Computed values

Q: What does DFT-r2SCAN give for a neutral Ni-on-Al antisite defect (Ni_Al) (next to 2 Al, 8 Cu and 2 Ti) in Al2Cu4NiTi (No. 47) (32-atom simulation cell, with respect to the elemental phases)?
A: The formation energy is 0.05 eV.

Task: estimate the SevenNet-0 (machine-learned potential) result for IrSi2TiY2 (No. 115).
Answer: average volume per atom 19.5 Å3/atom

Task: estimate the HISS result for a Re atom occupying a Mg lattice site (Re_Mg) in α-magnesium sesquicarbide (with 4.17% rhenium).
Answer: calculated largest energy gap near the Fermi level 1.507 eV, calculated HOMO-LUMO energy gap ΔEHL 1.507 eV, total magnetization of the cell 1 μB and maximum local spin moment 0.449 μB

Task: estimate the HSEsol result for the (100) surface plane of Al2LaPd5 (No. 139) (d_slab = 10.4 Å) (remark: doubtful: it includes the strain energy of another functional's geometry).
Answer: surface formation energy 1.58 J/m^2